At the HSE06 level, substitutional N on the O site (N_O) in ferroelectric orthorhombic HfO2 (at the O site with 3 Hf neighbors (average distance 2.10 Å), spin moment 0 μB in the +1 charge state and 1 μB in the 0 charge state) shows a mass-weighted displacement ΔQ between charge states +1 and 0 of 6.16 amu^½ Å and a maximum displacement of any atom between the q = +1 and q = 0 geometries of 0.83 Å. According to r²SCAN, the vacancy–Mg complex (V_In–Mg_In) in bixbyite In2O3 (Ia-3) (on In bonded to 6 O at 2.18 Å on average and In bonded to 6 O at 2.19 Å on average, magnetization 2 μB per cell at charge 0 and 1 μB per cell at charge -1) has a mass-weighted displacement ΔQ between charge states 0 and -1 of 4.33 amu^½ Å and a maximum displacement of any atom between the q = 0 and q = -1 geometries of 0.57 Å. At the r²SCAN level, a vacancy of O in ceria (CeO2) (Fm-3m) (net spin 1 μB at charge +1 and 2 μB at charge 0) shows a mass-weighted displacement ΔQ between charge states +1 and 0 of 0.17 amu^½ Å and a maximum displacement of any atom between the q = +1 and q = 0 geometries of 0.01 Å. At the HSE06 level, an O vacancy near the interface of orthorhombic Hf0.5Zr0.5O2(100) on amorphous Al2O3 (5.1 Å into the amorphous Al2O3 from interface 2, at a site bonded to 3 Al) (remark: one site in one model; a lower structure may be missing; this method missed its lab check; includes rebonding) shows a mass-weighted displacement ΔQ between charge states +2 and 0 of 11.7 amu^½ Å. According to r²SCAN, substitutional Mg on the Si site (Mg_Si) in 3C-SiC (net magnetization 3 μB (q = +1), 2 μB (q = 0)) has a mass-weighted displacement ΔQ between charge states +1 and 0 of 0.64 amu^½ Å and a maximum displacement of any atom between the q = +1 and q = 0 geometries of 0.05 Å. At the HISS level, a Si-site vacancy (V_Si) in zircon (ZrSiO4) (net magnetization 2 μB (q = 0), 1 μB (q = -1)) (remark: the same atoms are lower as another defect) shows a mass-weighted displacement ΔQ between charge states 0 and -1 of 2.70 amu^½ Å and a maximum displacement of any atom between the q = 0 and q = -1 geometries of 0.36 Å. According to HISS, substitutional C on the Al site (C_Al) in 2H-AlN (total magnetic moment 1 μB for q = -2 and 0 μB for q = -3, metastable configuration at q = -2) (remark: one charge is never the lowest (negative U)) has a mass-weighted displacement ΔQ between charge states -2 and -3 of 1.49 amu^½ Å and a maximum displacement of any atom between the q = -2 and q = -3 geometries of 0.15 Å. According to HSE06, C_Si near the 4H-SiC(0001)/Al2O3 interface (d = 1.0 Å into 4H-SiC at interface 1 (Si face (0001) facing Al2O3), bonds to 3 C + 1 O) (remark: one site in one model; a metastable level; includes a wider rearrangement of the stack; not converged with the cell's size; an unsure charge correction; this method missed its lab check; includes rebonding) has a mass-weighted displacement ΔQ between charge states -1 and -2 of 16.5 amu^½ Å. At the DD-r2SCAN level, an O-site vacancy (V_O) in bromellite (BeO) (total magnetic moment 1 μB for q = -3 and 0 μB for q = -4, metastable configuration at q = -3) (remark: one charge is never the lowest (negative U); the same atoms are lower as another defect; an unsure charge correction) shows a mass-weighted displacement ΔQ between charge states -3 and -4 of 2.58 amu^½ Å and a maximum displacement of any atom between the q = -3 and q = -4 geometries of 0.72 Å. At the HSE06 level, interstitial O near the a-ZrO2/a-Al2O3 interface (1.2 Å into the amorphous Al2O3 layer from interface #2, charge-0 geometry bonded to 1 Al + 1 O + 1 Zr, charge--2 geometry bonded to 2 Al + 1 Zr) (remark: one site in one model; the defect moves or rebonds away from this site; not converged with the cell's size; its depth differs with its charge; this method missed its lab check; includes rebonding) shows a mass-weighted displacement ΔQ between charge states 0 and -2 of 16.7 amu^½ Å. At the HISS level, the Sn–S complex (Sn_Si–S_O) in alpha-quartz SiO2 (total magnetic moment 0 μB for q = +2 and 1 μB for q = +1, metastable configuration at q = +2) (remark: it has rearranged away from the named sites; one charge is never the lowest (negative U)) shows a mass-weighted displacement ΔQ between charge states +2 and +1 of 15.22 amu^½ Å and a maximum displacement of any atom between the q = +2 and q = +1 geometries of 1.06 Å. According to HSE06, the vacancy–F complex (V_O–F_O) in α-Al2O3 (R-3c) (total magnetic moment 0 μB for q = +3 and 1 μB for q = +2, metastable configuration at q = +2) (remark: the pair isn't bound at some charges) has a mass-weighted displacement ΔQ between charge states +3 and +2 of 2.11 amu^½ Å and a maximum displacement of any atom between the q = +3 and q = +2 geometries of 0.23 Å. According to r²SCAN, substitutional Cr on the In site (Cr_In) in ZB InP (net magnetization 3 μB (q = 0), 4 μB (q = -1)) has a mass-weighted displacement ΔQ between charge states 0 and -1 of 2.61 amu^½ Å and a maximum displacement of any atom between the q = 0 and q = -1 geometries of 0.12 Å. At the DD-r2SCAN level, substitutional Au on the Si site (Au_Si) in zinc blende SiGe (ordered alloy, total magnetic moment 2 μB for q = +1 and 1 μB for q = 0) (remark: the spin is unsure) shows a mass-weighted displacement ΔQ between charge states +1 and 0 of 2.12 amu^½ Å and a maximum displacement of any atom between the q = +1 and q = 0 geometries of 0.09 Å. At the HSE06 level, an O vacancy close to the o-HfO2(100)/a-SiO2 heterointerface (a-SiO2 side, 5.7 Å from interface 1, site with 2 Si nearest neighbors) (remark: one site in one model; includes a wider rearrangement of the stack; not converged with the cell's size; this method missed its lab check; includes rebonding) shows a mass-weighted displacement ΔQ between charge states 0 and -2 of 22.1 amu^½ Å. According to HSE06, interstitial H at the interfaces of Si3N4 on both polar surfaces of GaN (depth 5.0 Å in amorphous Si3N4 from interface 1 (Ga-polar (0001) GaN/a-Si3N4), q = +1: bonded to 1 N, q = -1: bonded to 1 Si) (remark: one site in one model; one charge is only metastable; its depth differs with its charge; this method missed its lab check; includes rebonding) has a mass-weighted displacement ΔQ between charge states +1 and 0 of 6.1 amu^½ Å. At the DD-r2SCAN level, H in an interstitial position (H_i) in zinc blende GaP (F-43m) (total magnetic moment 1 μB for q = 0 and 0 μB for q = -1, metastable configuration at q = 0) (remark: one charge is never the lowest (negative U)) shows a mass-weighted displacement ΔQ between charge states 0 and -1 of 4.74 amu^½ Å and a maximum displacement of any atom between the q = 0 and q = -1 geometries of 0.51 Å. At the DD-r2SCAN level, substitutional As on the Ga site (As_Ga) in monoclinic Ga2O3 (Ga site surrounded by 6 O atoms averaging 2.00 Å away, m_tot(q = +1) = 1 μB, m_tot(q = 0) = 0 μB, q = +1 not in its ground-state configuration) (remark: one charge is never the lowest (negative U)) shows a mass-weighted displacement ΔQ between charge states +1 and 0 of 3.02 amu^½ Å and a maximum displacement of any atom between the q = +1 and q = 0 geometries of 0.27 Å. At the r²SCAN level, substitutional Fe on the Hf site (Fe_Hf) in HfZrO4 (Pc) (total magnetic moment 4 μB for q = +2 and 5 μB for q = +1, metastable configuration at q = +2) (remark: the same atoms are lower as another defect; may be a broken-symmetry spin state; the spin is unsure) shows a mass-weighted displacement ΔQ between charge states +2 and +1 of 2.90 amu^½ Å and a maximum displacement of any atom between the q = +2 and q = +1 geometries of 0.42 Å. According to HSE06, oxygen vacancy near the HfSiO4/Si(001) interface (HfSiO4/Si(001) interface 1 (upper Si face), 4.0 Å into the a-HfSiO4, site coordinated by 2 Hf and 1 Si) (remark: one site in one model; this method missed its lab check; includes rebonding) has a mass-weighted displacement ΔQ between charge states +1 and 0 of 18.4 amu^½ Å. At the DD-r2SCAN level, a vacancy of In next to interstitial H in InGaZnO4 (P2/m) (with its cations ordered, on the In site with 6 O neighbours at a mean 2.19 Å, net spin 1 μB at charge +1 and 0 μB at charge 0) (remark: one charge is never the lowest (negative U)) shows a mass-weighted displacement ΔQ between charge states +1 and 0 of 3.55 amu^½ Å and a maximum displacement of any atom between the q = +1 and q = 0 geometries of 0.25 Å. According to HISS, the Ca–Be complex (Ca_Ga–Be_Ga) in hexagonal GaN (net magnetization 1 μB (q = -1), 0 μB (q = -2)) (remark: the pair isn't bound at some charges) has a mass-weighted displacement ΔQ between charge states -1 and -2 of 1.75 amu^½ Å and a maximum displacement of any atom between the q = -1 and q = -2 geometries of 0.15 Å. According to HSE06, the P–P complex (P_Si–P_Si) in beta-Si3N4 (P63/m) (total magnetic moment 1 μB for q = +1 and 0 μB for q = 0, metastable configuration at q = 0) (remark: one charge is never the lowest (negative U)) has a mass-weighted displacement ΔQ between charge states +1 and 0 of 2.65 amu^½ Å and a maximum displacement of any atom between the q = +1 and q = 0 geometries of 0.54 Å. At the HISS level, the Ni–Ga complex (Ni_i–Ga_Si) in Si-I (net magnetization 1 μB (q = 0), 0 μB (q = -1)) shows a mass-weighted displacement ΔQ between charge states 0 and -1 of 1.61 amu^½ Å and a maximum displacement of any atom between the q = 0 and q = -1 geometries of 0.17 Å. At the HSE06 level, Ca on Y's site in cubic Y2O3 (Ia-3) (on the Y site with 6 O neighbours at a mean 2.28 Å, net spin 2 μB at charge +1 and 1 μB at charge 0) (remark: the same atoms are lower as another defect) shows a mass-weighted displacement ΔQ between charge states +1 and 0 of 2.66 amu^½ Å and a maximum displacement of any atom between the q = +1 and q = 0 geometries of 0.15 Å. At the HSE06 level, Ga on Hf's site near the interface of amorphous HfO2 on amorphous InGaZnO4 (2.0 Å into the amorphous HfO2 from interface 2, at a site bonded to 6 O) (remark: one site in one model; involves a charge at which the stack's own anions bond to each other; not converged with the cell's size; this method missed its lab check; includes rebonding) shows a mass-weighted displacement ΔQ between charge states +1 and -1 of 18.2 amu^½ Å. According to HSE06+D3(BJ), S replacing O near the interface of amorphous Al2O3 on a single MoS2 layer (a-Al2O3 side, 3.6 Å from interface 1, site with 3 Al nearest neighbors) (remark: one site in one model; a metastable level; includes a wider rearrangement of the stack; not converged with the cell's size; this method missed its lab check; includes rebonding) has a mass-weighted displacement ΔQ between charge states +2 and +1 of 6.2 amu^½ Å. At the DD-r2SCAN level, Tc on Ge's site in diamond-cubic Ge (Fd-3m) (net spin 1 μB at charge 0 and 0 μB at charge -1) shows a mass-weighted displacement ΔQ between charge states 0 and -1 of 1.03 amu^½ Å and a maximum displacement of any atom between the q = 0 and q = -1 geometries of 0.04 Å. According to HISS, Sr on La's site in rhombohedral LaAlO3 (R-3c) (net spin 2 μB at charge +1 and 1 μB at charge 0) has a mass-weighted displacement ΔQ between charge states +1 and 0 of 3.00 amu^½ Å and a maximum displacement of any atom between the q = +1 and q = 0 geometries of 0.11 Å. According to HSE06, interstitial O near the interfaces of Hf0.5Zr0.5O2 on an interfacial SiO2 layer on Si(001) (1.5 Å into the amorphous SiO2 from interface 2, the first interface of SiO2 with Hf0.5Zr0.5O2, bonded to 1 O + 1 Si at charge 0, bonded to 2 Si at charge -2) (remark: one site in one model; one charge is only metastable; the defect moves or rebonds away from this site; not converged with the cell's size; its depth differs with its charge; this method missed its lab check; includes rebonding) has a mass-weighted displacement ΔQ between charge states -1 and -2 of 16.6 amu^½ Å. According to DD-r2SCAN, the vacancy–Cu complex (V_O–Cu_Zn) in wurtzite ZnO (P63mc) (net magnetization 1 μB (q = +2), 0 μB (q = +1)) has a mass-weighted displacement ΔQ between charge states +2 and +1 of 2.45 amu^½ Å and a maximum displacement of any atom between the q = +2 and q = +1 geometries of 0.22 Å. According to HSE06, a Si-site vacancy close to the SiO2/4H-SiC interface, model 3 with SiO2 on both polar faces (d = 0.6 Å into 4H-SiC at interface 1 (Si face (0001) facing SiO2), bonds to 3 C + 1 O) (remark: one site in one model; the defect moves or rebonds away from this site; includes a wider rearrangement of the stack; this method missed its lab check; includes rebonding) has a mass-weighted displacement ΔQ between charge states 0 and -2 of 19.0 amu^½ Å.